First-principles data

* 4H-SiC (P63mc), Mg on C's site, 4H polytype, quasi-cubic (k) C site, charge +2, 2 unpaired electrons, Mg relaxed off the site, no free-carrier scattering, 1e20 defects/cm³: PBEsol (partly with r2SCAN force constants) + T-matrix and Boltzmann transport (remark: the same calculation in r2SCAN missed its lab check on dopants that give free carriers; leaves out scattering by the defect's spin or reorientation; from a small supercell, whose images affect the defect strongly) average inverse relaxation time for phonon-defect scattering at 2 THz (mass term only) 0.016 ns⁻¹, average inverse relaxation time for phonon-defect scattering at 3 THz (mass term only) 0.086 ns⁻¹, average inverse relaxation time for phonon-defect scattering at 4 THz (mass term only) 0.30 ns⁻¹, average inverse relaxation time for phonon-defect scattering at 6 THz (mass term only) 2.2 ns⁻¹, average inverse relaxation time for phonon-defect scattering at 8 THz (mass term only) 11 ns⁻¹, average inverse relaxation time for phonon-defect scattering at 12 THz (mass term only) 7.1 ns⁻¹